Computed values

a-SiO2 (4.1 OH/nm²), reaction O-[C4H12NSi]* + TiCl4 → O-TiCl3* + [C4H12NSi]Cl at a full inhibitor layer of bis(dimethylamino)dimethylsilane (bound by SiMe2(NMe2)2 + H* → SiC4H12N* + C2H7N; 2.1 per nm²), less one molecule per cell,, 10 Pa gas pressure, 1.45 nm² cell by transition-state theory on HSE06-D3(BJ)//r2SCAN+rVV10 (remark: not checked against measurements; one patch of a glass that a learned potential made; the reference layer relaxed to a lower form; the slab has a lower form; with estimated vibrations) -> log10 of the rate constant from the adsorbed state in s⁻¹ at 250 °C -5.1